Simulation summary

We ran r²SCAN+rVV10 on the reaction Si-O + NH3 → Si-NH2 + H-O of one molecule with one Si-O bond in amorphous Y2Si2O7 (at one 1.65 Å bond picked for a low product, with the attacked Si bonded to 4 O, and the leaving O to 1 Si and 2 Y at angles of 92° and 122° to the bond) (remark: a learned potential made the glass; other bonds change too) and found that its zero-point correction to the energy of the molecule beside the bond before it reacts (relative to the free gas and the empty glass) is 0.19 eV and its zero-point correction to the reaction energy (from the free gas and the empty glass) is 0.13 eV.
When Mn(Ir) in IrAl in Pm3̄m is calculated with optB86b-vdW on r²SCAN geometries (remark: not checked against measurements; may not be converged with the cell's size), the solution energy (against bulk Mn and bulk Ir) is 0.56 eV.
When one Xe atom in vitreous GeS₂ (at one cell's bottleneck, centred 2.39 Å from the nearest atom of the undisturbed glass, closest contact Xe to S 3.21 Å) is calculated with r²SCAN on r²SCAN+rVV10 geometries (remark: not checked against measurements; a learned potential made the glass; the top is approximate, as no saddle converged), the barrier to permeation (highest point of the easiest path through the glass, relative to the free gas) is 1.30 eV and the barrier to diffusion (highest point of the easiest path through the glass, relative to the lowest site) is 1.42 eV.
We ran RPBE on r²SCAN+rVV10 geometries on the short-circuited Re(0001)/Pca2_1-Hf₀.₅Zr₀.₅O₂(001)/Re(0001) heterostructure (8 cation planes thick, ordered alloy, hcp Re strained to fit the film, abrupt single-domain model, polarization counted from cubic fluorite) (remark: the same calculation in HSE06 missed its lab check; the electrode is strained by up to 5.5%) and found that its electron barrier (interface that the polarization points away from) is 1.36 eV, its electron barrier (interface that the polarization points toward) is 2.25 eV, its hole barrier (interface that the polarization points away from) is 2.82 eV and its hole barrier (interface that the polarization points toward) is 1.94 eV.
When an F atom (in F5W; bonded to W; one of 5 alike) of the adsorbed product of the step Si-H* + WF6 → Si-WF5* + HF on H-terminated Si₀.₅Ge₀.₅(100)-(2×1) (one H per dimer atom) (coverage 0.82 per nm²) is calculated with PBEsol ΔSCF on r²SCAN+rVV10 geometries (remark: its lab check passed, but had no case like this; one random arrangement of the alloy; the product may have lower forms; less sure, as electrons probably drifted into a level that the hole pulls down), the core-level F 1s binding energy (from the vacuum level of the adsorbate-free surface, calibrated to one measured line) is 689.69 eV.
When Ta(Cd) in CdTe (cadmium(II) telluride) (net spin 1 μB at charge +2 and 2 μB at charge +1) is calculated with HISS (remark: such values missed their lab check), the vertical emission energy if radiative (electron capture at charge +2) is 1.08 eV, the vertical photoionization energy (electron release from charge +1) is 1.66 eV, the vertical emission energy if radiative (hole capture at charge +1) is 0.19 eV and the vertical photoionization energy (hole release from charge +2) is 0.77 eV.
When diffusion of the pair of substitutional Cl and a vacancy on Al sites along the coincidence interface of Al3Sc(111) with Ta-terminated WC-type TaN(0001) (matched at 1:4 surface cells, rotated by 0°, TaN strained by -1.6% and -1.6%) is calculated with GGA-PBEsol (remark: the same calculation in r2SCAN missed its lab check; an idealized interface), the migration barrier (along [10-1]) is 1.47 eV, the migration barrier (along [-12-1]) is 1.47 eV, the migration barrier in the easiest direction minus the bulk's is -0.04 eV and the migration barrier in the easiest direction minus the bulk's, plus the segregation energy is 0.05 eV.
We ran rev-vdW-DF2 on the band of the symmetric W-C stretch of C bonded to O and W (one mode per cell) at the reacting site before the step W(CO)5* → W(CO)4* + CO* (earlier: W(CO)6 dissociates at its bond to CO) on bare Ru(0001) (1.0 nm² cell) and found that its mean length of the stretching bonds is 2.037 Å.
We ran r²SCAN+rVV10 on a freestanding rutile-type GeO₂ (P42/mnm) nanosheet with (110) faces and a thickness of 6 cation layers (2×1 cell, bare, doped with 2 N for O and 1 O vacancy per 36 Å² cell, dopants in the middle layers) (remark: not checked against measurements) and found that its solution energy (taking up NH3 and giving off H2O) is 2.672 eV per N and its magnitude of the change on doping in the vacuum-level step is 0.01 eV.
When Zr on Si's site in Si2CN4 in Aea2 is calculated with HSE (remark: this charge state isn't settled), the distance from the Zr atom to its nearest neighbour, N (charge 0) is 2.02 Å, the displacement of the Zr atom from the lattice site (charge 0) is 0.33 Å, the distance from the Zr atom to its nearest neighbour, N (charge -2) is 2.09 Å and the displacement of the Zr atom from the lattice site (charge -2) is 0.69 Å.
We ran DD-r²SCAN on the C(Si)-Al(Si) associate in beta-trisilicon tetranitride in P6₃/m (net spin 0 μB at charge -1 and 1 μB at charge -2) (remark: the pair isn't bound at some charges; such values missed their lab check) and found that its relaxation energy (charge -1, from the geometry of charge -2) is 1.24 eV, its Huang Rhys factor (charge -1, from the geometry of charge -2) is 18, its effective phonon energy (charge -1, along the -1/-2 configuration coordinate) is 64 meV, its effective phonon energy (charge -2, along the -1/-2 configuration coordinate) is 42 meV and its emission width at 0 K (hole capture at charge -2) is 0.44 eV.
We ran r²SCAN on a Zn atom (bonded to 4 O; 3.24 Å from the defect) at an O vacancy with one H 2.4 Å away (charge -1; as H on metal; the missing O was bonded to 1 In and 3 Zn; the metals nearest to the vacant site are In at 1.7 Å, Zn at 1.8 Å, Zn at 2.0 Å, Zn at 2.3 Å and In at 3.3 Å) in In-Zn-O in the amorphous phase (In:Zn at. ratio 1:3) (remark: such values missed their lab check; a learned potential made the glass; it may ionize in a larger cell; metals trap two of the electrons, and in HSE06 such forms are almost never as stable as charge +1; the sign means little, as η is near 1) and found that its quadrupole coupling C_Q of ⁶⁷Zn is 12.1 MHz and its field-gradient asymmetry η is 0.92.
We ran HSE on the Hf(Si)-C(Si) associate in alpha-quartz silicon(IV) oxide (in its lowest form at each charge) (remark: the supercell may bias an open shell's anisotropy; not checked against measurements) and found that its transition level above the valence band top at a hydrostatic volume change of -1.5% (+1/0) is 1.142 eV, its transition level above the valence band top at a hydrostatic volume change of +1.5% (+1/0) is 1.268 eV, its transition level above the valence band top at -2% biaxial strain in the (001) plane (+1/0) is 1.027 eV, its transition level above the valence band top at +2% biaxial strain in the (001) plane (+1/0) is 1.425 eV, its transition level above the valence band top at -1% strain under uniaxial stress along [100] in the most favourable orientation (+1/0) is 1.103 eV and its transition level above the valence band top at +1% strain under uniaxial stress along [100] in the most favourable orientation (+1/0) is 1.199 eV.
We ran PBE0-D3(BJ) on r²SCAN+rVV10 geometries on the reaction Zr-O + CH3OH → Zr-OCH3 + H-O of one molecule with one Zr-O bond in vitreous ZrO₂ (at one 2.02 Å bond picked for a low transition state, with the attacked Zr bonded to 6 O, and the leaving O to 3 Zr at angles of 130° and 132° to the bond) (remark: barely checked against measurements; a learned potential made the glass; other bonds change too; probably about 0.2 eV too low, to judge by coupled cluster on molecules; the search is unsure in glasses with a metal; the attacked bond doesn't fully break) and found that its transition-state energy (relative to the free gas and the empty glass) is 1.09 eV and its activation barrier (from the molecule's lowest state beside the bond) is 0.72 eV.
We ran r²SCAN on As on Si's site at the C core of the 90° Shockley partial in SiC (carborundum) in F4̄3m (Burgers vector 1/6⟨112⟩, line along ⟨110⟩, glide plane (111), core structure: glide set, with the double-period reconstruction, one defect per 12.3 Å of line) (remark: this method missed its lab check in Si) and found that its binding energy to the dislocation (positive if they attract, Fermi level 0.52 eV above the valence band) is 0.26 eV and its binding energy to the dislocation (positive if they attract, Fermi level 1.72 eV above the valence band) is 0.26 eV.
We ran rev-vdW-DF2 on r²SCAN+rVV10 geometries on the reaction B-N + CH3OH → B-OCH3 + H-N of one molecule with one B-N bond in amorphous SiBCN with 8% H (modelled as Si28B24N54C8H10) (at one 1.43 Å bond picked as typical, with the attacked B bonded to 2 N and 1 C, and the leaving N to 2 B and 1 Si at angles of 107° and 120° to the bond) (remark: the same calculation in r2SCAN+rVV10 missed its lab check on reaction energies; the glass is a bond-switching model; other bonds change too; this glass's gap and easiest reactions may be those of defects; the attacked bond doesn't fully break) and found that its reaction energy (from the free gas and the empty glass, negative if favourable) is -0.36 eV.
When zinc blende AlN with Mg on 25% of the cation sites and Ge on 25% of the cation sites (stress-free, one quasi-random Al24Mg12Ge12N48 cell) is calculated with r²SCAN+rVV10, the effective coordination number of N is 3.8 and the mean bond length of N is 1.911 Å.
We ran rev-vdW-DF2 on the reaction SiCl3CH3* → CH3* + SiCl3* on Co/Si-terminated CoSi2(110) (remark: a lower path, on which other bonds change too, may exist) and found that its C-Si distance in the transition state (breaking bond) is 2.16 Å, its magnitude of the transition state's imaginary frequency (rigid slab) is 587 cm-1, its net Bader charge on the adsorbate in the transition state is -0.49 e and its zero-point correction to the forward barrier is -0.06 eV.
We ran r²SCAN molecular dynamics on a recoiling As atom in ordered In₀.₅Ga₀.₅As (CuAu-ordered zinc blende structure, bonded to 2 Ga and 2 In, 144-atom cell at 0 K, kicked along [-1 0.89 0.53], 12° from pointing at a bonded neighbour, on a line that passes 0.5 Å from the Ga atom 2.4 Å ahead) (remark: not checked against measurements; from the kinematics of one head-on collision with a free atom) and found that its minimum Xe ion energy to give the threshold recoil (for any lasting damage) is 11.2 eV and its minimum electron energy to give the threshold recoil (for any lasting damage) is 279 keV.
We ran GGA-PBEsol on Mo diffusion along the coincidence interface of Ru(0001) with Si-terminated 3C-SiC(111) (matched at 4:3 surface cells, rotated by 30°, SiC strained by 1.4% and 1.4%) (remark: the same calculation in r2SCAN missed its lab check; an idealized interface) and found that its segregation energy from its most stable site in bulk Ru (negative if bound) is -0.46 eV.
We ran r²SCAN on a Zn atom (bonded to 3 O and 1 H; to 4 O without the defect; 1.66 Å from the defect) at an O vacancy with one H 2.2 Å away (charge -1; as H on metal; the missing O was bonded to 2 In and 1 Zn; the metals nearest to the vacant site are Zn at 1.7 Å, In at 1.7 Å, In at 1.9 Å, Zn at 3.1 Å and Zn at 3.5 Å) in In-Zn-O in the amorphous phase (In:Zn at. ratio 1:1) (remark: not checked against measurements; a learned potential made the glass; it may ionize in a larger cell; metals trap two of the electrons, and in HSE06 such forms are almost never as stable as charge +1; without the cell's charged background, about 0.2 eV higher per unit of positive charge; with the core hole its sign may differ) and found that its initial-state Zn 1s binding-energy shift (relative to its element's mean in the defect-free film) is 0.59 eV and its initial-state Zn 1s binding-energy shift (relative to the same atom without the defect) is 0.98 eV.
When amorphous Ga₂O₃ with one added water molecule (intact or forming two hydroxyl groups) (at a site beside a void where it rests at charge 0 as two hydroxyls, with O bonded to Ga at 1.82 Å, Ga at 2.08 Å, and O bonded to Ga at 1.88 Å, Ga at 1.98 Å) is calculated with r²SCAN (remark: a learned potential made the glass; not checked against measurements, and a related check on crystals missed; one site in one model), the energy as two hydroxyls less that as the whole molecule is -0.41 eV.
We ran PW6B95-D3(BJ)//ωB97X-D3(BJ) on the product complex of the gas-phase protolysis AlF3 + HBr → AlBrF2 + HF (singlet) (remark: not checked against measurements) and found that its enthalpy at 298 K relative to the separated reactants is -36.0 kJ/mol.
When an ordered monolayer of the amine C12H27N (R-NH2 → RNH2*, R = dodecyl) on uncovered (110) surface of TiO₂ with the rutile structure (2.61 molecules per nm², 1 per cell) is calculated with BEEF-vdW on rev-vdW-DF2 geometries (remark: this kind of calculation missed its lab check; sensitive to the slab's thickness; such changes were mostly too negative), the change in work function on coating (the step in the vacuum level, with no band bending) is -1.84 eV.
We ran HSE on Pd(Zn) in ZnO (zinc monoxide) (charge +2, spin 1, about C3v symmetry, nucleus: Zn with 4 O at 1.92 to 2.06 Å, 3.02 Å from the atom with the most spin, mean of 3 alike) (remark: the isotropic part lacks core polarization) and found that its principal ⁶⁷Zn hyperfine value (smallest in size) is -2.66 MHz, its principal ⁶⁷Zn hyperfine value (middle in size) is -2.79 MHz and its principal ⁶⁷Zn hyperfine value (largest in size) is -2.90 MHz.
We ran rev-vdW-DF2//r²SCAN+rVV10 on a neutral B atom on Ga's site in (2×2) reconstruction of clean GaAs(111)B (1.66 nm² cell) (remark: r2SCAN+rVV10 missed its lab check) and found that its segregation energy from the sixth atomic layer to the second atomic layer (negative if favourable) is -0.45 eV and its segregation energy from the sixth atomic layer to the fourth atomic layer (negative if favourable) is 0.10 eV.
We ran r²SCAN+rVV10//rev-vdW-DF2 on SiH₃SiHSiH₃ on Ni/Si-terminated NiSi(111) with 8.6 preadsorbed CO per nm² (1.16 nm² cell) (remark: the same calculation in rev-vdW-DF2 missed its lab check on clean surfaces; the layer rearranges into a higher form than its reference, and a lower one may exist) and found that its formation energy (against SiH4(g) and H2(g)) is 0.57 eV and its change in adsorption energy from the clean surface (positive if weaker) is 1.80 eV.
When the reaction Si-C + H2S → Si-SH + H-C of one molecule with one Si-C bond in organosilicate glass (SiCOH) with CH2 as a quarter of its bridges (modelled as Si32C16O48H32) (at one 1.85 Å bond picked for a low transition state, with the attacked Si bonded to 2 O and 2 C, and the leaving C to 2 H and 2 Si at angles of 106°, 111° and 114° to the bond, at the transition state) is calculated with r²SCAN+rVV10 (remark: the glass is a bond-switching model), the imaginary wavenumber with the rest of the glass held still is 326 cm-1, the distance from the attacked Si to the leaving C is 2.21 Å, the distance from the attacked Si to the molecule's S is 2.64 Å, the distance from the molecule's S to the transferred H is 1.92 Å and the distance from the leaving C to the transferred H is 1.22 Å.
We ran LAK on r²SCAN geometries on an O atom (bonded to 2 In and 2 Zn; 3.36 Å from the defect) at an O vacancy (charge 0; the missing O was bonded to 4 Zn; nearest metals Zn at 1.5 Å, Zn at 1.6 Å, Zn at 1.7 Å, Zn at 2.9 Å and Zn at 3.2 Å) in a-In–Ga–Zn–O with cation ratio In:Ga:Zn = 5:1:6 (remark: such values missed their lab check; a learned potential made the glass) and found that its quadrupole coupling C_Q of ¹⁷O is 4.97 MHz.
We ran HSE on the V(Ga)-Be(Ga) associate in GaN (gallium mononitride) (charge -2, spin 1, about C1 symmetry, nucleus: N with 1 Be at 1.76 Å and 2 Ga at 1.92 to 1.93 Å, with the most spin) and found that its net p spin on the atom (in its PAW sphere) is 0.551 electrons.
We ran r²SCAN+rVV10 on a loss peak (mostly the O-H stretch of hydrogen-bonded OH bonded to Ga and In) in the infrared difference spectrum (after less before, reacting groups only, field normal to the surface, 20 cm-1 line width) of the step O-H* + O-SiMe2(NMe2)* → (O)2SiMe2* + HNMe2 (earlier: SiMe2(NMe2)2 binds at O-H and loses NMe2 as HNMe2) on amorphous InGaZnO₄ with 6.9 OH/nm² (1.2 nm² cell) (remark: not checked against measurements; one small patch, and a learned potential made the glass; the product may have lower forms) and found that its infrared intensity lost (per cell, as that of one line of the same height) is 740 km/mol.
When an H atom (of a hydroxyl; nearest O at 0.987 and 1.89 Å; its O has Zn at 2.12 Å (which has 5 O), In at 2.18 Å (5 O), In at 2.34 Å (6 O)) at interstitial H (charge +1; as a hydroxyl; nearest metals In at 2.5 Å, Zn at 2.5 Å, In at 2.6 Å, In at 2.8 Å and In at 3.0 Å) in a-In–Ga–Zn–O with cation ratio In:Ga:Zn = 4:1:1 is calculated with r²SCAN (remark: such values missed their lab check, which had only other elements; a learned potential made the glass), the quadrupole coupling C_Q of ²H is 0.233 MHz and the field-gradient asymmetry η is 0.06.